{"compound": "aqueous [VO3Cl]²⁻ ion", "system": "tetrahedral geometry, singlet state", "method": "B3LYP-D4/C-PCM with 12 explicit outer waters", "average V–Cl bond length [angstrom]": 2.276, "mean V–O(oxido) bond length [angstrom]": 1.668, "nHB donated to outer-shell waters": 0.00, "number of hydrogen bonds accepted from outer-sphere water molecules": 7}
{"compound": "[VCl6]⁻ dissolved in water", "system": "octahedrally coordinated, singlet spin state", "method": "B3LYP-D4/C-PCM with 12 explicit outer waters", "average V–Cl bond length [angstrom]": 2.278, "nHB donated to outer-shell waters": 0.00, "number of hydrogen bonds accepted from outer-sphere water molecules": 2}